compound & space group & system & functional & calculated energy gap [eV] \\
\hline
ordered Sr$_{0.5}$Ca$_{0.5}$O & P$\bar{3}$m1 & P-3m1 order with 12% unlike pairs & HSE06 & 4.57 \\
Ca$_{2}$In & Cmcm & at 1.5 GPa & r2SCAN+D3(BJ) & 0.00 \\
CaIr$_{2}$Pb$_{7}$ & I4/mmm & on the lattice of CaIr2In7 & PBEsol & 0.00 \\
Hf$_{4}$CO & Pmm2 & - & HSE06 & 0.00 \\
Ag2TaNbO6 & R3 & - & evGW@r2SCAN & 3.94 \\
Ba$_{2}$Zr$_{2}$S$_{5}$ & P4/mmm & - & HSE12s & 0.00 \\
ordered In$_{0.4}$Al$_{0.6}$As$_{0.2}$Sb$_{0.8}$ & R3m & on the lattice of In2Ga3AsSb4 & r²SCAN & 0.30 \\
TiSTe & I212121 & - & HSE06 & 1.00 \\
Pd2Ir3Ni2 & R3m & - & r²SCAN & 0.00 \\
ordered Sc$_{2}$MnFeSi$_{1.5}$Ge$_{0.5}$ & Pm & -3% biaxial strain in the (010) plane & PBEsol & 0.00 \\
RuIn$_{2}$ & Fddd & - & r²SCAN & 0.00 \\
PbCd$_{2}$Se$_{3}$ & P3m1 & - & PBEsol0 & 2.16 \\